Computed values

compound	case	method	HOMO energy [eV]	LUMO energy (may be a diffuse state) [eV]	continuum solvation energy [kJ/mol]	dipole moment [D]
[B(C2H3O2)2(OH)(H2O)] in aqueous solution	tetrahedral, singlet, ligand bound by 2 carboxyl O; ligand, in any protonation state: acetate	ωB97M-V/SMD//B3LYP-D4 with no outer waters	-10.603	0.714	-67.4	3.83